[DFT-HSE06] hafnon (HfSiO4), complex of a Si-on-Hf antisite and an interstitial H atom, charge +2, spin 1/2, about C1 symmetry, nucleus: H with 1 O at 0.98 Å, part of the defect, 2.79 Å from the atom with the most spin: isotropic hyperfine constant a of the ¹H nucleus = 0.08 MHz, axial component b of the ¹H hyperfine tensor (with A∥ = a + 2b) = 2.70 MHz, N↑ − N↓ in the atom's Voronoi cell = -0.001 electrons